Computed values

According to r2SCAN+rVV10, the band of the twist of NH2 bonded to two Mo (one mode per cell) at the reacting site after the step NH3 → NH2* + H* (NH3 dissociates at a bond to H) on Mo(110) with no preadsorbed species (cell area 1.1 nm²) (remark: such values missed their lab check in r2SCAN+rVV10; the product may have lower forms) has a harmonic normal-mode frequency of 645 cm^-1 and a harmonic vibrational frequency upon H-to-D isotopic substitution of 457 cm^-1. At the HSE06-D3(BJ) on r2SCAN+rVV10 geometries level, an antiparallel bilayer of PtSe2 on HfSe2 in AbC AcB stacking (sites lettered from the bottom, anions in capitals, strained to a common lattice) (remark: not checked against measurements) shows a ΔV (top vacuum − bottom vacuum) of -36.2 mV. According to r2SCAN+rVV10, an α-In2Se3-type monolayer of Ga2S3 at the transition state of uniform reversal with its dipole like the polar form's (the polar form is taken with its fourfold metal below and sixfold above, in an applied vertical field D/ε0, positive upward, atoms held fixed) (remark: not checked against measurements) has an energy difference from the polar phase in an applied field of 2 V/nm of 75.91 meV per 5-atom cell. At the detailed balance with unit sticking on optB88-vdW//rev-vdW-DF2 level, W(C6H6)2 adsorbed on Si-terminated t-WSi2(112) (remark: the same calculation in rev-vdW-DF2 missed its lab check on binding energies) shows a log₁₀ of the desorption rate coefficient in s⁻¹ at 200 °C of 3.8, a log₁₀ of the desorption rate coefficient in s⁻¹ at 300 °C of 6.1 and a log₁₀ of the desorption rate coefficient in s⁻¹ at 400 °C of 7.7. According to r2SCAN + T-matrix and Boltzmann transport, Ni on Mg's site in MgO (Fm-3m) (neutral, 2 unpaired electrons, 1e20 defects/cm³, 300 K, relaxation-time approximation) (remark: this method missed its lab check; leaves out scattering by the defect's spin or reorientation) has a phonon frequency at 50% cumulative lattice thermal conductivity of 6.3 THz and a phonon mean free path at 50% cumulative thermal conductivity of 29 nm. According to HSE06+rVV10 on r2SCAN+rVV10 geometries, a single Mo adatom on suspended graphene with a tetravacancy made by removing one C atom and its three neighbours, each of its 6 edge atoms terminated by one H (remark: the same calculation in r2SCAN+rVV10 missed its lab check; a lower state that displaces an atom of the sheet isn't counted) has a binding energy at the most stable site, relative to the free atom (positive = bound) of 1.66 eV and an energy of the lowest-energy site referenced to the adatom on the pristine sheet of -1.39 eV. At the transition-state theory on PBE0-D3(BJ)//ωB97M-V level, the gas-phase reaction GaBr3 + H2O → GaBr2(OH) + HBr (remark: not checked against measurements; the saddle lies below the separated products; the barrier from the reactants' complex may be much higher) shows a log10 of the rate per molecule in s⁻¹ at a co-reactant partial pressure of 100 Pa and 200 °C of -1.2, a log10 of the rate per molecule in s⁻¹ at a co-reactant partial pressure of 100 Pa and 300 °C of -0.4 and a log10 of the rate per molecule in s⁻¹ at a co-reactant partial pressure of 100 Pa and 400 °C of 0.1. According to ωB97X-D3(BJ), gaseous GaBr2⁻ (singlet, anion of: gallium dibromide) has a Ga–Br interatomic distance (central atom to ligand) of 2.521 Å and a ∠Br–Ga–Br of 98 degrees.